Calculated properties

[PBEsol on HSE06 geometries] monoclinic ZrO2, interstitial C atom (C_i), charge -1, spin 1/2, about C1 symmetry, nucleus: Zr with 7 O at 2.05 to 2.34 Å and 1 C at 2.47 Å, 2.47 Å from the atom with the most spin (remark: this charge is never the stable one; the isotropic part is numerically unsure by about 3 MHz; the isotropic part lacks core polarization): isotropic ⁹¹Zr HFCC = 10.1 MHz